compound	case	theory	remark	result
amorphous HfO₂ with 6.7 OH sites per square nanometer on which Ru(dmbd)(CO)₃ has released CO to leave adsorbed Ru(dmbd)(CO)₂	reaction Ru(dmbd)(CO)2* + H2 → RuH(CO)2(dmbd·H)*, 1.19 nm² supercell	r2SCAN+rVV10	one patch of a glass that a learned potential made; the precursor's own reaction is doubtful	lower bound on the imaginary frequency of the transition state 1105 1/cm
Co (0001), bare	reaction Ru(acac)2(CO)2 → Ru(acac)2(CO)* + CO* (Ru(acac)2(CO)2 = bis(acetylacetonato)dicarbonylruthenium), 1.47 nm² supercell	r2SCAN+rVV10	-	lower bound on the imaginary frequency of the transition state 37 1/cm
wurtzite CoO(0001) with 5.7 bridging OH per nm² (a model of cobalt's native oxide), carrying the product of O-H* + Mo(NMe2)4 → O-Mo(NMe2)3* + HNMe2	reaction Mo(NMe2)3* + H2 → MoH(NMe2)2* + HNMe2, 1.40 nm² supercell	r2SCAN+rVV10	the precursor's own reaction is doubtful; the reference surface relaxed to a lower form	lower bound on the imaginary frequency of the transition state 695 1/cm; ΔZPE‡ relative to the separated reactants 0.09 eV
amorphous WO3 with 4.1 OH per nm² (a model of tungsten's native oxide), carrying the product of O-H* + Ru(C6H6)(chd) → O-Ru(C6H6)(chd·H)*	reaction Ru(C6H6)(chd·H)* + H2 → Ru(chd·H)(H2)* + C6H6 (with the co-reactant's H-H bond parted), 1.46 nm² supercell	r2SCAN+rVV10	an unconfirmed saddle; one patch of a glass that a learned potential made	lower bound on the imaginary frequency of the transition state 38 1/cm